[HSE] MgO, S substitutional on O (S_O), +3 charge state, S = 1/2, symmetry close to C1 (remark: this charge is never the stable one): net spin on all the Mg atoms = 0.02 electrons, net spin on all the O atoms = 0.59 electrons, net spin on all the S atoms = 0.38 electrons